First-principles data

* Mg₄MnTe₅ [I4̄, #82]: r2SCAN+rVV10 C11 53.5 GPa, C12 30.6 GPa, C13 34.4 GPa, C33 49.7 GPa, C44 18.2 GPa, C66 14.4 GPa
* CaIrVO₆ [C2/c, #15]: DFT-HSE06 calculated Eg^dir 1.99 eV
* vaterite-type YBO₃ [C2/c, #15]: DFT-HSE06 calculated Eg^dir 7.20 eV, calculated E_gap with SO coupling 7.19 eV
* ThCoSiC [P4/nmm, #129]: DFT-r2SCAN imaginary dielectric function ε2 (interband only) at 0.5 eV 9.9, imaginary dielectric function ε2 (interband only) at 0.75 eV 16, imaginary dielectric function ε2 (interband only) at 1 eV 14, imaginary dielectric function ε2 (interband only) at 1.25 eV 15, imaginary dielectric function ε2 (interband only) at 1.5 eV 14, imaginary dielectric function ε2 (interband only) at 2 eV 12
* FrYS4 [P4/nbm]: r2SCAN+rVV10 average partial charge on francium by Bader partitioning 0.82 e, average partial charge on yttrium by Bader partitioning 2.00 e, average partial charge on sulfur by Bader partitioning -0.70 e
* Rb₂MgCdBi₂ [P4̄m2, #115]: r2SCAN+rVV10 shifted to the HSE06 gap n(E ⊥ c) at 589 nm 4.09, refractive index at 589 nm for light polarized along c 3.67
* La6SnBi5 [C2/m]: r2SCAN+rVV10 mean Bader basin volume V_Bader of La 25.4 Å3, mean Bader basin volume V_Bader of Sn 46.2 Å3, mean Bader basin volume V_Bader of Bi 47.0 Å3
* Cu₆TaNbSe₈ [F4̄3m, #216]: r2SCAN shifted to the HSE06 gap direct-transition absorption coefficient α(589 nm) 0.00 per μm, theoretical maximum power conversion efficiency of a 0.5 μm thick solar cell from direct absorption 6.7 %
* Ba₃Au₄In₄ [Immm, #71]: DFT-r2SCAN resistivity × MFP, worst axis 28.3 ×10⁻¹⁶ Ω m²
* K₃Ti(O₂)₂F₃ [Cmcm, #63]: DFT-r2SCAN electric field gradient Vzz at Ti 6.75 ×10²¹ V/m², (Vxx − Vyy)/Vzz at the Ti site 0.15, Ti quadrupolar coupling constant CQ (absolute value) 40.3 MHz, maximum titanium nuclear quadrupole resonance (NQR) frequency 8.62 MHz
* Ag₄TeO₅ [I4/m, #87]: DFT-r2SCAN dNN(Te–O) 1.93 Å, dNN(Ag–O) 2.31 Å
* HfTiSi [P6̄2m, #189]: DFT-r2SCAN dNN(Ti–Si) 2.52 Å, dNN(Hf–Si) 2.80 Å
* La₃YSc₃Se₈ [R3̄m, #166]: r2SCAN+rVV10 unscreened Drude ħω_p 3.43 eV, lowest of the three principal unscreened plasma energies 3.08 eV, lowest volume plasmon energy Ep 11.11 eV, percentage of solar radiation absorbed by an opaque slab 55 %, daylight transmission at 10 nm thickness 83 %, spectral width of the hyperbolic regime 0.00 eV
* Ca₅Au₁₀Cd₂ [Cmce, #64]: DFT-r2SCAN Au 5d orbital occupancy per atom 9.8, occupied Au 5d band center relative to the Fermi level -4.59 eV, Cd 4d orbital occupancy per atom 10, occupied Cd 4d band center relative to the Fermi level -9.21 eV
* LiCaCoF₆ [C2/c, #15]: r2SCAN+U (remark: elastically unstable) C46 -21.8 GPa
* CdZnAsBr [R3m]: r2SCAN+rVV10 electric field gradient Vzz at As 16.1 ×10²¹ V/m², (Vxx − Vyy)/Vzz at the As site 0.00, As quadrupolar coupling constant CQ (absolute value) 121 MHz, maximum arsenic nuclear quadrupole resonance (NQR) frequency 60.6 MHz, electric field gradient Vzz at Br -4.59 ×10²¹ V/m², (Vxx − Vyy)/Vzz at the Br site 0.00
* WMo₃ [Cm, #8]: DFT-r2SCAN mean Bader basin volume V_Bader of W 16.7 Å3, mean Bader basin volume V_Bader of Mo 15.4 Å3
* Sr2Au3Sn [Pmm2]: DFT-r2SCAN K0 55 GPa
* KC2N3 [P21/c]: DFT-r2SCAN energy above the convex hull 0.0 meV atom⁻¹, cohesive energy (E_coh) 5.33 eV per atom, ρ 1.92 g/cc
* Ba2GaSbS5 [Cmc21]: r2SCAN+rVV10 band center ε_5s − E_VBM of occupied Sb states -7.78 eV, Sb 5p orbital occupancy per atom 2.3, S 3p orbital occupancy per atom 5.0, band center ε_3p − E_VBM of occupied S states -2.24 eV
* LaPtGeO [P4/nmm]: DFT-r2SCAN imaginary dielectric function ε2 (interband only) at 0.5 eV 7.0, imaginary dielectric function ε2 (interband only) at 0.75 eV 9.1, imaginary dielectric function ε2 (interband only) at 1 eV 11, imaginary dielectric function ε2 (interband only) at 1.25 eV 3.3, imaginary dielectric function ε2 (interband only) at 1.5 eV 2.2, imaginary dielectric function ε2 (interband only) at 2 eV 4.8
* Cs4Mn3SnCl12 [Im-3m]: DFT-HSE06 calculated Eg 3.78 eV
* La2Zn2Al3 [C2/m]: DFT-r2SCAN resistivity × MFP, worst axis 24.1 ×10⁻¹⁶ Ω m²
* NaCaGeBr5 [C2/c]: r2SCAN+rVV10 me* 1.50 m_e
* Cu₃NiCl₈ [C2/m, #12]: r2SCAN+U+rVV10 m*h,b 0.66 m_e, effective hole mass parallel to a 43 m_e
* ZrNiAl₃ [P2₁/m, #11]: DFT-r2SCAN CIE L* 77, redness (a*) 0.00, b* (CIELAB color) 1, chroma in the CIE L*a*b* colour space 1
* La₃Au₉In₂ [Immm, #71]: DFT-r2SCAN real relative permittivity (n² − k²) at 633 nm -9.5, imaginary part of the dielectric constant at a wavelength of 633 nm 15
* MgMnPd₆ [P4/mmm, #123]: DFT-r2SCAN resistivity × MFP, worst axis 15.2 ×10⁻¹⁶ Ω m²
* SrPt2In2 [P21/m]: DFT-r2SCAN CIE L* 84, redness (a*) -2, b* (CIELAB color) 9, chroma in the CIE L*a*b* colour space 10
* La6In2Al [P-62m]: DFT-r2SCAN site-resolved magnetic moment (In) -0.12 Bohr magnetons, site-resolved magnetic moment (Al) -0.09 Bohr magnetons
* Tl₂PbGeS₄ [P2₁/c, #14]: r2SCAN+rVV10 shifted to the HSE06 gap index of refraction at 589 nm for light polarized 36° from the c-axis 3.04, index of refraction for b-polarized light (589 nm) 3.06, refractive index at 589 nm in a direction 32° from the a axis 3.07
* Y₂IrAu [P4/mmm, #123]: DFT-r2SCAN unscreened plasma frequency 6.16 eV, rms band velocity at the Fermi level 7.85 ×10⁵ m/s, λ × ρ0 10.4 ×10⁻¹⁶ Ω m², smallest principal plasma frequency 6.08 eV, plasma frequency along the direction where it is highest 6.21 eV, ρ × λ (best axis) 10.1 ×10⁻¹⁶ Ω m²